DFT results

At the RPA@r2SCAN level, orthorhombic Mn<sub>5</sub>Pd in Amm2, no. 38 shows a ΔH<sub>f</sub> of 0.07 eV/atom.
According to HSE06+BSE, triclinic C<sub>14</sub>H<sub>10</sub>N<sub>4</sub>O<sub>4</sub> in P-1, no. 2 (at p = 1 GPa) has an exciton binding energy (lowest direct state) of 2.822 eV.
According to PET-OMAD-S (machine-learned potential), orthorhombic Zr<sub>3</sub>WN<sub>6</sub> in Cmc2<sub>1</sub>, no. 36 has a ΔH<sub>f</sub> of -1.35 eV/atom.
According to DFT-r2SCAN, hexagonal Cr<sub>4</sub>MoN<sub>3</sub> in P6<sub>3</sub>/mmc, no. 194 (remark: not the ground state; doubtful) has a magnetization M of 1.18 μ_B/atom.
According to r2SCAN+rVV10, monoclinic Au<sub>6</sub>Si<sub>2</sub>O<sub>7</sub> in C2/m, no. 12 (remark: doubtful: it includes the strain energy of another functional's geometry) has a ΔH<sub>f</sub> of -0.96 eV/atom.
At the DFT-r2SCAN level, rhombohedral CsTmS<sub>2</sub> in R-3m, no. 166 shows a max. atomic spin moment m<sub>s</sub> of 1.841 μB.
At the DFT (LDA) level, hexagonal CoNi<sub>3</sub> in P-6m2, no. 187 (under biaxial strain of +1.5% in the (0001) plane, other dimensions fixed) (remark: doubtful: the average over energy may be far from the value at the Fermi level itself, and can even change the other way) shows a D(E) averaged from about 0.2 eV below to about 0.2 eV above E<sub>F</sub> of 1.409 states/eV per atom.
At the DFT-r2SCAN level, tetragonal USbS in P4/nmm, no. 129 shows a volume of 24.8 Å3/atom.
At the DFT-PBEsol level, monoclinic Co<sub>6</sub>Cu<sub>3</sub>AlIn<sub>2</sub> in C2/m, no. 12 shows a density ρ of 8.984 g/cm^3, a mean nearest-neighbor separation of 2.481 Å, an a of 8.967 Å, a cell length b of 5.202 Å, a c lattice constant of 6.347 Å and a cell angle beta (conventional cell) of 90.50 °.
According to DFT-PBEsol, orthorhombic Cd<sub>4</sub>SnSe<sub>2</sub>Te<sub>3</sub> in Imm2, no. 44 has a volume of 25.8 Å3/atom.
At the MS2 level, rhombohedral KSc<sub>2</sub>NbO<sub>6</sub> in R3, no. 146 (remark: doubtful: it includes the strain energy of another functional's geometry) shows a ΔH<sub>f</sub> of -3.04 eV/atom.
According to DFT-PBEsol, orthorhombic LiNaTa<sub>2</sub>S<sub>6</sub> in Amm2, no. 38 has a calculated energy gap of 1.27 eV.
According to PET-OMAD-S (machine-learned potential), tetragonal Zr<sub>5</sub>TaSi<sub>4</sub> in P4/m, no. 83 (+1.2% equibiaxial strain in (001)) has a volume of 17.9 Å3/atom.
At the AM05 level, tetragonal FePt<sub>4</sub>Zn in P4/mmm, no. 123 (under biaxial strain of -4.5% in the (001) plane, other dimensions fixed) shows a D(E) averaged from about 0.2 eV below to about 0.2 eV above E<sub>F</sub> of 0.611 states/eV per atom, a near-E<sub>F</sub> spin polarization of -1.18 % and a max. atomic spin moment m<sub>s</sub> of 2.688 μB.
At the DFT-PBEsol level, cubic HfZr<sub>3</sub>Co<sub>4</sub>Pt<sub>4</sub>In<sub>4</sub> in P-43m, no. 215 shows a min. optical phonon freq. at Γ (imag. as negative) of 56.66 1/cm.
According to MS1, tetragonal Zn<sub>2</sub>HfSe<sub>4</sub> in I-42m, no. 121 has a volume of 26.4 Å3/atom.